{"compound": "CIn4Cl6O", "space_group": "R3m", "system": "at 1 GPa", "method": "r²SCAN+D3(BJ)-ATM", "atomic volume [Å^3/atom]": 26.7}
{"compound": "Pt2CoAl3", "space_group": "P4/mmm", "method": "DFT (r2SCAN)", "atomic volume [Å^3/atom]": 13.3}
{"compound": "ordered GaSb0.25As0.75", "space_group": "Cm", "system": "+1.5% uniaxial strain parallel to [001]", "method": "hybrid DFT (HSE06)", "atomic volume [Å^3/atom]": 24.6}
{"compound": "VTaS4", "space_group": "P2_12_12", "method": "MACE-MPA-0 (machine-learned potential)", "atomic volume [Å^3/atom]": 18.9}
{"compound": "Cu4In2Al2S6TeSe", "space_group": "P1", "system": "at 0.5 GPa", "method": "DFT (PBEsol)", "atomic volume [Å^3/atom]": 20.6}
{"compound": "GaBSbAs", "space_group": "Pmm2", "method": "TPSS", "atomic volume [Å^3/atom]": 20.8}
{"compound": "Cr2AuSe4", "space_group": "Fd-3m", "method": "DFT (r2SCAN)", "atomic volume [Å^3/atom]": 21.5}
{"compound": "VCd12", "space_group": "Im-3", "method": "PET-OMat-S (machine-learned potential)", "atomic volume [Å^3/atom]": 22.7}
{"compound": "Ti3TaCo4Ge4", "space_group": "Pmm2", "method": "MACE-MPA-0 (machine-learned potential)", "atomic volume [Å^3/atom]": 13.9}
{"compound": "RbK2CoF5", "space_group": "P4/mbm", "method": "PBE+U", "atomic volume [Å^3/atom]": 18.7}
{"compound": "ordered Bi2Te1.5S1.5", "space_group": "Cm", "method": "PET-OMAD-S+D3(BJ) (machine-learned potential)", "atomic volume [Å^3/atom]": 27.7}
{"compound": "Ta2MoSe2Te4", "space_group": "P3m1", "method": "rev-vdW-DF2", "atomic volume [Å^3/atom]": 25.4}